compound  symmetry  system  functional  remark  net spin on the atom (in its Voronoi cell) [electrons]
monoclinic HfO2  P21/c  Ba on Hf's site next to a vacancy of O, charge +1, spin 1/2, on the O site with 3 Hf at a mean 2.08 Å, about C1 symmetry, nucleus: Hf with 7 O at 2.05 to 2.19 Å, 2.07 Å from the atom with the most spin  DD-PBE0 on HSE06 geometries  this charge is never the stable one  -0.020